Simulation summary

Compound & Symmetry & Case & Method & Remark & Result \\
\hline
α-cristobalite SiO2(101) slab terminated by 4.9 single Si–OH groups per nm² of surface & - & etch step (*O)3SiBr + HCl(g) → (*O)2SiBrCl + *OH (HCl breaking the Si-O back bond), A_cell = 1.63 nm² & rev-vdW-DF2//r2SCAN+rVV10 & not checked against measurements & adsorption energy before reaction (negative if bound) -0.42 eV \\
amorphous In-Ga oxide (In:Ga = 3:1) & - & O atom (bonded to 2 In and 1 Ga; to 3 In and 1 Ga without the defect; 1.77 Å from the defect) at an O vacancy (charge +2; the missing O was bonded to 2 In and 1 Ga; nearest metals Ga at 2.0 Å, In at 2.5 Å, In at 3.0 Å, In at 3.2 Å and Ga at 3.4 Å) & r²SCAN & not checked against measurements; a learned potential made the glass; includes a lasting rearrangement of the glass; without the cell's charged background, about 0.2 eV higher per unit of positive charge; with the core hole its sign may differ & initial-state O 1s binding-energy shift (relative to its element's mean in the defect-free film) 0.27 eV; initial-state O 1s binding-energy shift (relative to the same atom without the defect) 0.30 eV \\
w-AlN & - & Sb_N, charge -1, spin 1/2, about Cs symmetry, nucleus: Al with 4 N at 1.86 to 1.93 Å and 1 Al at 2.63 Å, 2.63 Å from the atom with the most spin, mean of 2 alike & DD-PBE0 on HSE06 geometries & the isotropic part lacks core polarization & isotropic ²⁷Al hyperfine coupling a 9.65 MHz; axial ²⁷Al hyperfine coupling b (A∥ = a + 2b) 8.65 MHz \\
monolayer PtS2 on a polar monolayer of CuInP2S6 & - & √3×√3 on 1×1 cells, rotated by 30°, the polar layer strained to fit, the polar layer's dipole away from PtS2, which lies on its side without the Cu & optB86b-vdW & not checked against measurements; this method probably binds layers somewhat too strongly & interlayer binding energy 21.08 meV/Å² \\
GaN & P6_3mc & N-site F at a c-type TSD, [0001] Burgers vector, [0001] line, energetically preferred core among those found, defect–defect distance along the line 10.4 Å & r²SCAN & not checked against measurements & transition level above the bulk valence band (+1/0, at the core) 1.10 eV; transition level above the bulk valence band (+2/0, in the bulk) 2.10 eV \\
amorphous In-Zn oxide (In:Zn = 2:1) & - & O atom (bonded to 3 In and 1 Zn; 3.40 Å from the defect) at interstitial H (charge -1; as H on metal; nearest metals Zn at 2.0 Å, In at 2.0 Å, Zn at 2.0 Å, Zn at 2.3 Å and Zn at 3.1 Å) & r²SCAN & such values missed their lab check; a learned potential made the glass; it may ionize in a larger cell; usually not the lowest form at this charge & quadrupole coupling C_Q of ¹⁷O 3.66 MHz; field-gradient asymmetry η 0.21 \\
hydroxylated α-Al2O3(0001), with 15.3 bridging OH per nm² & - & band of the symmetric C-H stretch of CH3 bonded to Si (2 modes per cell) at the reacting site before the step O-H* + O-SiMe2(NMe2)* → (O)2SiMe2* + HNMe2 (earlier: SiMe2(NMe2)2 binds at O-H and loses NMe2 as HNMe2), 1.4 nm² cell & GGA-PBEsol & - & mean length of the stretching bonds 1.104 Å \\
aqueous-phase oxidation of Ge(OH)2F-SiH3 (a cluster representing SiGe) at the Ge-Si bond by the HO2⁻ ion & - & stepwise oxidation mechanism, 3 additional explicit waters, etchant concentration 1 mol/L & PBE0-D3(BJ)/SMD//B3LYP-D4 & this method missed its lab check; no saddle was found, so a constrained structure stands in for it & Gibbs energy of the first transition state relative to the separated reactants (Ge-O forms, 25 °C) 8.9 kJ/mol \\